Compound & Space group & Method & Result \\
\hline
CsTiAt3 & P6_3/mmc & r²SCAN+rVV10 shifted to the HSE06 gap & refractive index at 589 nm (across c) 2.15; refractive index at 589 nm (along c) 2.21 \\
CsKIrF6 & P312 & r²SCAN shifted to the HSE06 gap & refractive index at 589 nm (across c) 1.48; refractive index at 589 nm (along c) 1.46 \\
LiNiOF2 & P2_1/c & r²SCAN+U shifted to the HSE06 gap & refractive index at 589 nm (at 44° from c) 1.58; refractive index at 589 nm (at 14° from a) 1.68; refractive index at 589 nm (along b) 1.69 \\
Sr2AgTcO6 & P2_1/c & r²SCAN shifted to the HSE06 gap & refractive index at 589 nm (perpendicular to the ab plane) 1.89; refractive index at 589 nm (along a) 3.04; refractive index at 589 nm (along b) 3.18 \\